First-principles data

When initially bare Cu(100), after adsorbing 3.9 S per nm² (1.01 nm² cell) is calculated with rev-vdW-DF2//r2SCAN+rVV10 (remark: r2SCAN+rVV10 missed its lab check on level shifts), the work function Φ is 5.36 eV and the Δφ vs. the unmodified surface is 0.60 eV. We ran rev-vdW-DF2 on the reaction Mo(Cp)* + H* → Mo* + CpH* on Si-terminated Mo5Si3(110) (remark: this method puts whole depositions too far uphill) and found that its reaction energy with each species adsorbed separately is 2.25 eV. When near-interfacial O_i defect in an a-Al₂O₃/a-In₃GaZn₂O₈ stack (2.5 Å into the amorphous In3GaZn2O8 from interface 2, bonded to 1 Ga + 2 In + 1 Zn at charge +1, bonded to 3 In + 1 Zn at charge -2) is calculated with HISS (remark: one site in one model; not converged with the cell's size; the same calculation in HSE06 missed its lab check), the U_eff (q = -1) is -1.58 eV. We ran G0W0@ωB97X-D3(BJ)//ωB97X-D3(BJ) on gaseous Mo(NtBu)Cl2 (name: (tert-butylimido)dichloromolybdenum) (remark: not checked against measurements) and found that its ionisation energy of occupied level 13, counted from the highest, degenerate levels grouped is 13.5 eV, its ionisation energy of occupied level 14, counted from the highest, degenerate levels grouped is 13.7 eV, its ionisation energy of occupied level 15, counted from the highest, degenerate levels grouped is 14.6 eV, its ionisation energy of occupied level 16, counted from the highest, degenerate levels grouped is 15.9 eV, its ionisation energy of occupied level 17, counted from the highest, degenerate levels grouped is 16.3 eV and its ionisation energy of occupied level 18, counted from the highest, degenerate levels grouped is 18.5 eV. We ran HISS on C on O's site with added H near the interface of amorphous Al2O3 on amorphous InGaZn4O7 (1.9 Å into the amorphous InGaZn4O7 from interface 1) (remark: one site in one model; a metastable level in HSE06; the glass itself may hold the carrier; the passivant doesn't stay bonded at the defect; includes a wider rearrangement of the stack; its depth differs with its charge; the same calculation in HSE06 missed its lab check) and found that its defect level (+3/+2) above EV of a-InGaZn₄O₇ is 2.83 eV. When GaSb (space group F-43m) (in shear on (111) along [1-10], other stresses relaxed) is calculated with GGA-PBEsol (remark: not checked against measurements), the critical engineering shear strain at the stress peak is 24.5 %. When the elementary step MoOCl₄* → MoOCl₃* + Cl* on Si-terminated MoSi₂(112) (tetragonal phase) at an initial Cl* coverage of 6.5 nm⁻² (periodic surface cell of 1.24 square nanometres) is calculated with RPBE//rev-vdW-DF2 (remark: the saddle has no imaginary mode on a rigid slab; the surface itself rearranges; the layer rearranges into a higher form than its reference, and a lower one may exist; may include a further rebuilding of the surface; any barrier to entering the layer is left out), the transition-state energy relative to the gas-phase reactant is 2.56 eV. We ran r2SCAN+rVV10 on Ca/Zr co-substituted AlN in the layered hexagonal phase, kept flat, with cation-site fractions of 16.7% and 16.7%, respectively (lattice-matched in plane to wurtzite (0001), biaxially strained by -2%, one SQS supercell (Al₃₂Ca₈Zr₈N₄₈)) (remark: not checked against measurements) and found that its energy above the wurtzite film is 426.4 meV per formula unit. When the (100) surface of polar orthorhombic (Pmn21) HfO2 (with water at a chemical potential of -1.0 eV from a free molecule's energy at 0 K, lowest termination found) is calculated with r2SCAN+rVV10 (remark: this method missed its lab check), the surface energy per unit area is 1.19 J m⁻². We ran transition-state theory with Eckart tunneling on PW6B95-D3(BJ)//ωB97X-D3(BJ) on the gas-phase abstraction W((CH3)3CN)2(N(CH3)2)2 + H → W(CH3C(CH2)(CH3)N)((CH3)3CN)(N(CH3)2)2 + H2 (remark: not checked against measurements) and found that its log10 of the high-pressure-limit rate constant (cm³ molecule⁻¹ s⁻¹) at 100 °C is -14.5, its log10 of the high-pressure-limit rate constant (cm³ molecule⁻¹ s⁻¹) at 200 °C is -13.6, its log10 of the high-pressure-limit rate constant (cm³ molecule⁻¹ s⁻¹) at 300 °C is -13.0 and its log10 of the high-pressure-limit rate constant (cm³ molecule⁻¹ s⁻¹) at 400 °C is -12.5. When an O atom (neighbours Ga at 1.76 Å (which has 3 O), In at 2.06 Å (6 O), Zn at 2.17 Å (5 O); 3.11 Å from the defect) at an O vacancy (charge +2; the missing O was bonded to 2 In and 2 Ga; nearest metals Ga at 2.4 Å, In at 2.5 Å, Ga at 2.6 Å, In at 2.9 Å and In at 3.6 Å) in amorphous In-Ga-Zn oxide (In:Ga:Zn = 2:3:1) is calculated with r²SCAN (remark: not checked against measurements; a learned potential made the glass; without the cell's charged background, about 0.2 eV higher per unit of positive charge; with the core hole its sign may differ), the initial-state ΔBE(O 1s) vs. the O mean in the defect-free film is 0.16 eV and the O 1s binding energy shift without final-state effects, relative to the same atom in the absence of the defect is 0.64 eV. We ran RPBE//rev-vdW-DF2 on the reaction Hf(CH3O)(MeCp)(CH3)* → Hf(MeCp)(CH3)* + CH3O* on Hf/N-terminated HfN(100) (remark: this method puts whole depositions too far uphill) and found that its reaction energy with each species adsorbed separately is 0.13 eV.